First-principles data

Calculations on HfSeS₂ (P2₁/m) with r2SCAN+D4 yield a mass per unit volume of 6.21 g cm⁻³ and an energy above the lowest-energy combination of other phases of 24 meV per atom. With r2SCAN+rVV10, we obtain for KCaI₂Br (Cmcm) a mass per unit volume of 3.75 g cm⁻³, an energy above the lowest-energy combination of other phases of -4 meV per atom and an E_coh of 3.44 eV atom⁻¹. Calculations on CaThBe₂Si₂ (P3̄m1) with r²SCAN yield a mass per unit volume of 5.02 g cm⁻³, an energy above the lowest-energy combination of other phases of 22 meV per atom, an E_coh of 4.69 eV atom⁻¹ and a D(EF) of 0.25 per eV per atom. Calculations on Al₂CF₂ (R3m) with r2SCAN+D4 yield a mass per unit volume of 2.92 g cm⁻³. With r²SCAN, we obtain for Li3Cu2SbO6 (C2/c) a mass per unit volume of 5.07 g cm⁻³, an energy above the lowest-energy combination of other phases of 35 meV per atom and an E_coh of 4.23 eV atom⁻¹. Calculations on HgRh₂S₄ (Fd3̄m) with r²SCAN yield a mass per unit volume of 6.67 g cm⁻³, an energy above the lowest-energy combination of other phases of -26 meV per atom and an E_coh of 3.85 eV atom⁻¹. Calculations on lithium metatitanate (Imm2) with r²SCAN yield a mass per unit volume of 3.53 g cm⁻³, an energy above the lowest-energy combination of other phases of 17 meV per atom and an E_coh of 5.58 eV atom⁻¹. As measured, Li2TiO3 (β, C2/c) has a density of 3.412 g/cm³ (ceramic, biphasic sample, nominal 50 mol% Li2TiO3 in Li4SiO4, XRD Rietveld refinement). Calculations on CuThCl (P-3m1) with optB86b-vdW yield a mass per unit volume of 7.41 g cm⁻³, an energy above the lowest-energy combination of other phases of 79 meV per atom and a D(EF) of 0.84 per eV per atom. With r²SCAN, we obtain for AlHS₂ (Pmn2₁) a mass per unit volume of 2.20 g cm⁻³. With r²SCAN, we obtain for YScAs2 (R-3m) a mass per unit volume of 5.22 g cm⁻³, an E_coh of 5.16 eV atom⁻¹ and a D(EF) of 0.094 per eV per atom. Calculations on potassium arsenide (P6₃/mmc) with r²SCAN yield a mass per unit volume of 2.15 g cm⁻³ and an E_coh of 1.82 eV atom⁻¹. In experiments on K3As (P63/mmc), the density is 2.14 g/cm³ (hexagonal, calculated density). With r²SCAN, we obtain for HoMgAu (P-62m) a mass per unit volume of 9.66 g cm⁻³, an energy above the lowest-energy combination of other phases of -49 meV per atom and a D(EF) of 0.66 per eV per atom. With r²SCAN, we obtain for LuN₆ (P6₃/m) a mass per unit volume of 4.00 g cm⁻³, an energy above the lowest-energy combination of other phases of 443 meV per atom, an E_coh of 4.88 eV atom⁻¹ and a D(EF) of 0.32 per eV per atom. With r²SCAN, we obtain for Ba₂ZrTiO₆ (Amm2) a mass per unit volume of 6.01 g cm⁻³, an energy above the lowest-energy combination of other phases of 4 meV per atom and an E_coh of 6.65 eV atom⁻¹. Calculations on MoSiP (P4/nmm) with r²SCAN yield a mass per unit volume of 6.02 g cm⁻³, an E_coh of 4.87 eV atom⁻¹ and a D(EF) of 0.517 per eV per atom. With r2SCAN+rVV10, we obtain for molybdenum dichloride dioxide (Fmm2) a mass per unit volume of 3.17 g cm⁻³ and an E_coh of 4.52 eV atom⁻¹. Experimentally, MoO2Cl2 (phase not stated) has a density of 3.31 g/cm³ (290 K).